Calculated properties

With SOGGA, we obtain for BaCuMnS₃ (P2₁/m) (remark: doubtful: it includes the strain energy of another functional's geometry) an enthalpy of formation of -0.99 eV atom⁻¹.
Calculations on Cd₂F₅K (Immm) with r2SCAN yield an enthalpy of formation of -2.60 eV atom⁻¹.
With SevenNet-0 (machine-learned potential), we obtain for AlGa₄InN₆ (R3) (biaxial ε∥ = -1%, (11-20) plane) an E(ε) − E(0) of 2.365 meV/atom and a mean biaxial stress (tension positive) of -3.139 GPa.
Calculations on Al₃IrTa₂ (P6₃/mmc) (pressurized to 4 GPa) with PET-MAD-S 1.6 (machine-learned potential) yield a cell volume per atom of 15.0 Å^3/atom.
With DD-r2SCANH, we obtain for C₁₂O₁₂Ru₄S₄ (I-43m) (pressurized to 4.5 GPa) a calculated energy band gap of 4.39 eV.
Calculations on BaLaMn₂S₅ (P4/mmm) with LDA yield a N(E) within ~0.2 eV of EF of 0.463 states/eV per atom, a spin polarization around the Fermi energy of -18.13 %, a maximum site-projected spin moment of 2.771 μ_B, an E_MCA (positive: easy axis, negative: easy plane) of -0.021 meV/atom, a MAE density (easy axis if positive) of -0.171 MJ/m³ and an orbital contribution to the magnetic moment of the most magnetic element of 0.019 μ_B.
Calculations on PtS₃SeTa (P3m1) with r2SCAN yield a N(E) within ~0.2 eV of EF of 0.338 states/eV per atom.
Calculations on Ba₂BiO₆Os (R-3) with PBEsol+SOC (remark: doubtful: the gap is so narrow that the bands may be crossed or inverted) yield a calculated energy band gap of 0.03 eV.